Calculated properties

When triclinic RbCuSbCl6 [P1] is calculated with r2SCAN+rVV10, the electron mass (at 10° from [111]) is 41 m_e and the electron mass (at 16° from [11−1]) is 49 m_e.

When monoclinic KCoBr2F [P21/m] is calculated with r2SCAN+U+rVV10, the electron mass (along b) is 10 m_e.

We ran r2SCAN+rVV10 on KTlCu2Cl4 [I222] and found that its electron mass (along c) is 2.1 m_e, its electron mass (along b) is 2.8 m_e and its electron mass (along a) is 3.2 m_e.

We ran r2SCAN+U on trigonal BaCoO2 [P3121] and found that its electron mass (in the ab plane) is 0.64 m_e and its electron mass (along c) is 0.61 m_e.

When orthorhombic Cs4AuBr3 [Cmmm] is calculated with r2SCAN+rVV10, the electron mass (along a) is 0.52 m_e, the electron mass (along c) is 0.57 m_e and the electron mass (along b) is 3.0 m_e.

We ran r2SCAN+rVV10 on rhombohedral GdH2Cl [R-3m] and found that its electron mass (in the ab plane) is 2.8 m_e and its electron mass (along c) is 49 m_e.

We ran DFT-r2SCAN on orthorhombic Cs2TiO(P2O7) [Pnma] and found that its electron mass (along c) is 6.7 m_e and its electron mass (along b) is 8.1 m_e.

When tetragonal Sr2NiRhO6 [I4/m] is calculated with r2SCAN+U, the electron mass (in the ab plane) is 6.1 m_e and the electron mass (along c) is 4.2 m_e.

We ran DFT-r2SCAN on KReF6 [R-3m] and found that its electron mass (in the ab plane) is 7.2 m_e and its electron mass (along c) is 8.3 m_e.

When triclinic LaCrRuO6 [P-1] is calculated with r2SCAN+U, the electron mass (at 7° from a) is 23 m_e and the electron mass (at 14° from the normal to the ab plane) is 41 m_e.

When monoclinic K3Tl3CrBr8 [C2/m] is calculated with r2SCAN+U+rVV10, the electron mass (along c) is 2.0 m_e and the electron mass (along b) is 4.5 m_e.

When monoclinic C18H18O5 [C2] is calculated with r2SCAN+rVV10, the electron mass (at 6° from a) is 4.6 m_e, the electron mass (along b) is 8.5 m_e and the electron mass (at 6° from the normal to the ab plane) is 24 m_e.